Simulation summary

t-ZrO2 (112) slab in vacuum (P42/nmc, 8 cation layers), 3.6 × 3.6 × 5.2 Å cell setting, -1.5% equibiaxial strain, adsorbate-free | one-shot HSE06 on r2SCAN+rVV10 orbitals and geometries (remark: not checked against measurements; the k-mesh can miss a band edge) | average ionization potential of the two surfaces 6.83 eV | electron affinity averaged over both surfaces 1.93 eV | computed electronic band gap (counting any surface states) 4.89 eV
vacuum-separated Hf0.5Zr0.5O2 (101) slab containing 7 cation planes and constructed from the nonpolar orthorhombic structure (space group Pbcn), indices defined for lattice constants 4.9, 5.7, 5.2 Å, hafnium and zirconium occupying alternate planes, nothing adsorbed | r2SCAN+rVV10 (remark: the same calculation in HSE06 missed its lab check; the k-mesh can miss a band edge) | ionisation potential from the bulk valence band maximum averaged over the two faces 7.07 eV
unsupported (101) nanosheet comprising 4 cationic layers of orthorhombic Pca21-HfO2, polarized along c, with OH⁻ and H⁺ bound to the positive and negative surfaces respectively, each at a coverage of 1 per 36 Å² | one-shot HSE06 on r2SCAN+rVV10 orbitals and geometries (remark: this method missed its lab check; sensitive to the arrangement of H; the k-mesh can miss a band edge) | ionisation energy from the bulk band edge (polarisation's positive face) 7.20 eV | ionization energy from the bulk VBM at the negative polar surface 7.33 eV
I41/amd TiO2 (anatase) as a freestanding (001) slab 8 cation layers thick, uncovered surfaces | r2SCAN+rVV10 (remark: not checked against measurements; the k-mesh can miss a band edge) | average ionization potential of the two surfaces 6.82 eV | electron affinity averaged over both surfaces 4.66 eV | computed electronic band gap (counting any surface states) 2.16 eV
(110)-cut slab of B1-MgO (Fm-3m) with 10 cationic layers and vacuum on both sides, bare slab subjected to a biaxial strain of -2% | r2SCAN+rVV10 (remark: not checked against measurements; the k-mesh can miss a band edge) | average ionization potential of the two surfaces 4.74 eV | electron affinity averaged over both surfaces 2.12 eV | computed electronic band gap (counting any surface states) 2.63 eV
wurtzite GaN (11-20) slab model (space group P63mc, 10 cation layers, no substrate), 29 Å² surface cell, 4 H2O added to each of the top and bottom faces | r2SCAN+rVV10 (remark: not checked against measurements; some molecules are loosely bound and turn easily; sensitive to the arrangement of H; the k-mesh can miss a band edge) | average ionization potential of the two surfaces 5.55 eV | electron affinity averaged over both surfaces 2.90 eV | computed electronic band gap (counting any surface states) 2.66 eV